According to HSE06-D3//r²SCAN+rVV10, Si(OEt)4 adsorbed on Si(110), with one H on each top Si atom (adsorbed without dissociation, 0.80/nm²) (remark: not checked against measurements) has an E_slab+ads − E_slab − E_ads,free of -0.71 eV.
At the RPBE-D3//r²SCAN+rVV10 level, CF3 adsorbed on α-cristobalite SiO2(101) with 4.9 single silanols per nm² (coverage 0.61 per nm², intact) (remark: the same calculation in r2SCAN+rVV10 missed its lab check; at best metastable, as a reacted form is lower in r2SCAN+rVV10) shows an E_slab+ads − E_slab − E_ads,free of -0.13 eV.
At the HSE06-D3//r²SCAN+rVV10 level, HNMe2 adsorbed on hydroxylated α-Al2O3(0001), with 15.3 bridging OH per nm² (coverage 0.73 per nm², intact) (remark: not checked against measurements) shows an E_slab+ads − E_slab − E_ads,free of -0.65 eV.
According to ωB97M-V//r²SCAN+rVV10, SiH3(NEt2) adsorbed on hydroxylated monoclinic HfO2(-111), with 2.3 terminal OH and 2.3 bridging OH per nm² (adsorbed without dissociation, 0.76/nm²) (remark: not checked against measurements) has an E_slab+ads − E_slab − E_ads,free of -1.57 eV.